Calculated properties

When HfCl4 adsorbed on a full inhibitor layer of methanesulfonic acid (bound by MeSO3H → CH3SO3* + ½ H2; 5.4 per nm²) on pristine Cu(111) (1.48 nm² cell) is calculated with transition-state theory on r²SCAN+rVV10 (remark: not checked against measurements; the reference layer relaxed to a lower form; with estimated vibrations), the log10 of the desorption prefactor of the molecularly adsorbed species in s⁻¹ at 250 °C is 16.8, the log10 of the molecular desorption rate constant in s⁻¹ at 150 °C is 5.0, the log10 of the molecular desorption rate constant in s⁻¹ at 250 °C is 7.2 and the log10 of the molecular desorption rate constant in s⁻¹ at 350 °C is 8.8.
We ran transition-state theory on r²SCAN+rVV10 on isopropoxodimethylaluminium adsorbed on a full inhibitor layer of (dimethylamino)trimethylsilane (bound by SiMe3(NMe2) + H* → SiC3H9* + C2H7N; 2.7 per nm²) on a-Al₂O₃ with an OH site density of 7.2 sites/nm² (1.11 nm² cell) (remark: not checked against measurements; one patch of a glass that a learned potential made; the slab has a lower form; with estimated vibrations) and found that its log10 of the desorption prefactor of the molecularly adsorbed species in s⁻¹ at 250 °C is 21.8, its log10 of the molecular desorption rate constant in s⁻¹ at 150 °C is 6.3, its log10 of the molecular desorption rate constant in s⁻¹ at 250 °C is 9.3 and its log10 of the molecular desorption rate constant in s⁻¹ at 350 °C is 11.3.